DFT results

* 1T-ZrTe2 (space group P-3m1): HSE06+D3(BJ) lowest ω_opt(Γ) (< 0 if imaginary) 109.1 cm^-1
* Mg2AuCu (space group Fm-3m): DFT (r2SCAN) volume per atom 16 Å³ per atom
* CdInAsS (space group R3m): PET-OMAD-S (machine-learned potential) formation enthalpy -0.4 eV/atom
* Ca4Pd4ZnHg (space group C2/m, #12): PET-OMat-S (machine-learned potential) (remark: without LO-TO splitting) maximum zone-center phonon frequency (no LO-TO splitting) 205 cm^-1
* TiSn3S3Se5 (space group P3m1, #156), -0.8% uniaxial strain along [1-100]: rVV10 (remark: doubtful: the cells may differ in a second way, such as a distortion that only some of them made, so their differences needn't come from the stated change) calculated minimum direct band gap 0.359 eV
* TaSbO5 (space group P4/nmm, #129): DFT (r2SCAN) calculated minimum direct band gap 3.131 eV
* IrPt (space group P4/nmm): hybrid DFT (HSE06) DOS near EF (about ±0.2 eV) 0.756 states/eV per atom, mean Fermi velocity ⟨vF⟩ 6.250 10⁵ m/s
* SrSnSe2 (space group R-3m, #166): BEEF-vdW electron effective mass m* 0.23 m0